{"formula": "vacant O site near the interface of (001)-oriented monoclinic HfO2 on amorphous SiO2", "case": "6.2 Å into the a-SiO2 from interface 1", "xc": "HSE06", "remark": "one site in one model; a metastable level; this method missed its lab check", "Fermi level above the monoclinic HfO2 VBM at which charge states +1 and 0 have equal formation energy [eV]": 1.14}